Computed values

Formula & Functional & Remark & Result \\
\hline
BaSiF₆(101̄0) covered by Nb₅Se₄(110) & r2SCAN+rVV10 & this method failed a lab check: work of separation & work of separation per unit area 0.36 J/m^2 \\
K(110) on top of Pt₂Si(100) & r2SCAN+rVV10 & - & interface separation energy 1.56 J/m^2; adhesion energy W_ad (capped at twice the metal's surface energy) 0.26 J/m^2; contact angle (CA) 0 °; interfacial distance 2.18 Å \\
W(110) on top of NbC(110) & r2SCAN+rVV10 & - & interface separation energy 5.22 J/m^2; adhesion energy W_ad (capped at twice the metal's surface energy) 5.22 J/m^2; contact angle (CA) 71 °; interfacial distance 1.88 Å \\
Bi(0001) on top of Si-terminated Ti₃SiC₂(0001) & r2SCAN+rVV10 & - & interface separation energy 0.88 J/m^2; adhesion energy W_ad (capped at twice the metal's surface energy) 0.62 J/m^2; contact angle (CA) 0 °; interfacial distance 2.24 Å \\
Sc₂Se₃(001) covered by TiIr₃(110) & r2SCAN+rVV10 & this method failed a lab check: work of separation & work of separation per unit area 2.30 J/m^2 \\
Fd-3m LiZn(111) on R-3m Bi2Te3(0001) & r2SCAN+rVV10 & this method failed a lab check: work of separation & work of separation per unit area 0.91 J/m^2 \\
CaNb₂O₄(100) covered by AgGaSe₂(101) & r2SCAN+rVV10 & - & work of separation per unit area 1.05 J/m^2; smallest cross-interface atomic separation 2.69 Å; interfacial dipole 0.76 eV \\
BeP₂(111̄) covered by Nb(110) & r2SCAN+rVV10 & this method failed a lab check: work of separation & work of separation per unit area 2.58 J/m^2 \\
Pm-3m HfRu(110) on Pna21 BeSiN2(010) & r2SCAN+rVV10 & this method failed a lab check: work of separation & work of separation per unit area 2.94 J/m^2 \\
R-3m CdCN2(01-12) on P63mc CdS(10-10) & r2SCAN+rVV10 & - & work of separation per unit area 0.49 J/m^2; smallest cross-interface atomic separation 2.38 Å; interfacial dipole -0.83 eV \\
HfPdSn(110) covered by YNiSb(110) & r2SCAN+rVV10 & - & work of separation per unit area 3.68 J/m^2; smallest cross-interface atomic separation 2.54 Å; interfacial dipole -0.95 eV \\
Sn(100) on top of HfSiO₄(100) & r2SCAN+rVV10 & this method failed a lab check: a work of adhesion's change between two substrates & interface separation energy 0.70 J/m^2; adhesion energy W_ad (capped at twice the metal's surface energy) 0.70 J/m^2; contact angle (CA) 80 ° \\
PrOCl(001) covered by IrAs₃(100) & r2SCAN+rVV10 & - & work of separation per unit area 0.35 J/m^2; smallest cross-interface atomic separation 3.28 Å; interfacial dipole -0.28 eV \\
Rh(111) on Li3PO4(010) (lithiophosphate structure) & r2SCAN+rVV10 & this method failed a lab check: a work of adhesion's change between two substrates & interface separation energy 0.81 J/m^2; adhesion energy W_ad (capped at twice the metal's surface energy) 0.81 J/m^2; contact angle (CA) 134 ° \\
Pnna SnWO4(010) on P63/mmc InGaO3(0001) & r2SCAN+rVV10 & - & work of separation per unit area 0.99 J/m^2; smallest cross-interface atomic separation 1.84 Å \\
Nb₃Sn(111) covered by TiSi(001) & r2SCAN+rVV10 & - & work of separation per unit area 3.58 J/m^2; smallest cross-interface atomic separation 2.46 Å; contact potential difference Φ(TiSi) − Φ(Nb₃Sn) 0.25 eV \\